When a neutral silicon-on-platinum antisite defect (Si$_{Pt}$) in orthorhombic Pt$_2$EuSi$_2$ [Fmmm] (30-atom supercell) is calculated with DFT (PBEsol), the avg. 1NN radial relaxation around the defect (+ outward, − inward) is 0.040 Å and the largest displacement of a host atom is 0.044 Å.
When hexagonal ZnV$_4$C$_2$S(11-20) surface [P-6m2] (slab thickness = 6.0 Å) is calculated with r²SCAN+D3(BJ)-ATM, the surface energy σ is 2.63 J/m2.
When the (110) surface of Ca3CuN2O [P4/mmm] (12.3 Å film) is calculated with HSE06 hybrid DFT, the mean density of states in a window of roughly ±0.2 eV centred on E$_F$ is 0.309 states/eV per atom.
When a (100) film of Sc2Pt5Zn (about 8 Å thick (on the ordered crystal's own axes), with Ir for the outermost Pt) is calculated with MVS, the work function is 3.91 eV.
When Ti3NiAg2Al15 [Cm] is calculated with DFT (PBEsol), the formation enthalpy is -0.13 eV atom⁻¹.
We ran r²SCAN-L on Mo2P3 [C2/m] (remark: doubtful: it includes the strain energy of another functional's geometry) and found that its formation enthalpy is -0.49 eV atom⁻¹.
When the (11-20) surface of CeTi2O6 [P-31m] (10.1 Å film) is calculated with HSE06 hybrid DFT, the ionization energy is 8.12 eV.
When orthorhombic potassium peroxide(110) surface [Cmce] (slab thickness = 4.8 Å) is calculated with PBEsol+D3(BJ) (remark: doubtful: it includes the strain energy of another functional's geometry), the surface energy σ is 0.52 J/m2.